Computed values

crystal, space group, case, method, remark, result
Ta₄NbMoC₃, "P3m1, trigonal", -, HISS, "doubtful: the k-mesh, or the interpolation on it, may be too coarse", density of electronic states g(E) within roughly 0.2 eV on either side of the Fermi level 0.244 states/eV per atom
BaRuRhP₂, "I4̄m2, tetragonal", -, DFT-PBEsol, -, density of electronic states g(E) within roughly 0.2 eV on either side of the Fermi level 0.389 states/eV per atom; Hill shear modulus 56.60 GPa; polycrystalline Young's modulus (Hill) 143.0 GPa; elastic modulus C11 226.0 GPa; elastic modulus C12 91.03 GPa; elastic modulus C13 53.13 GPa
NbNiCu₂, "Pmmn, orthorhombic", -, DFT-r2SCAN, -, density of electronic states g(E) within roughly 0.2 eV on either side of the Fermi level 0.581 states/eV per atom
LaCoNiP₂, "I4̄m2, tetragonal", ε_biax = +2% in the (001) plane, PBEsol+SOC, -, density of electronic states g(E) within roughly 0.2 eV on either side of the Fermi level 0.919 states/eV per atom; largest local magnetic moment (spin contribution) 0.686 μB; magnitude of the largest atomic orbital magnetic moment 0.058 μB
Pt₇Zn, "Fm3̄m, cubic", -, DFT-PBEsol, doubtful, density of electronic states g(E) within roughly 0.2 eV on either side of the Fermi level 1.024 states/eV per atom
La₂PdSi, "Amm2, orthorhombic", in the unit cell of La₂CuSi, r2SCAN+SOC, -, density of electronic states g(E) within roughly 0.2 eV on either side of the Fermi level 0.778 states/eV per atom; average Fermi velocity 2.470 10⁵ m/s
MoMn2Pt, P4/mmm, on the lattice of CrMn2Pt, WC, -, density of electronic states g(E) within roughly 0.2 eV on either side of the Fermi level 0.756 states/eV per atom; average Fermi velocity 4.170 10⁵ m/s; spin polarisation near the Fermi level -20.21 %; largest local magnetic moment (spin contribution) 0.975 μB
FeB, "P6̄m2, hexagonal", ε_biax = +2.25% in the (112̄0) plane, DFT-PBEsol, -, density of electronic states g(E) within roughly 0.2 eV on either side of the Fermi level 0.498 states/eV per atom; average Fermi velocity 3.282 10⁵ m/s; ΔE vs. the undeformed cell 15.23 meV atom⁻¹; average in-plane stress (σxx + σyy)/2 (tensile > 0) 13.31 GPa